DFT results

When Hf5Sn4 [P63/mcm, hexagonal] is calculated with r2SCAN+rVV10, the cell volume per atom is 21 Å³ per atom. When Sr2RhCu [R3m, rhombohedral] is calculated with r2SCAN+rVV10, the cell volume per atom is 31 Å³ per atom. When BaMg2Pt [Cmcm, orthorhombic] is calculated with r2SCAN meta-GGA, the cell volume per atom is 27 Å³ per atom. We ran r2SCAN+U on NiMnIn2O6 [P21/c, monoclinic] and found that its cell volume per atom is 10 Å³ per atom.